Computed values

1. hexagonal Ti3C2As [P63/mmc]: r²SCAN magnetization M 0.00 μB per atom
2. MgZn2Te3 [Cc]: HSE magnetization M 0.00 μB per atom
3. SrSbO3 [P21/c]: r²SCAN magnetization M 0.00 μB per atom
4. orthorhombic InYS3 [P212121]: HSEsol magnetization M 0.00 μB per atom
5. Ca2NdSbO6 [P21/c]: r²SCAN (remark: 4f moments left out) magnetization M 0.00 μB per atom
6. monoclinic GaCdAgTe3 [Cm]: r²SCANh magnetization M 0.00 μB per atom
7. Sc2I3 [C2/m]: vdW-DF3-opt2 magnetization M 0.00 μB per atom
8. monoclinic Ta2MnZn2O8 [C2/c]: r²SCAN+rVV10 magnetization M 0.00 μB per atom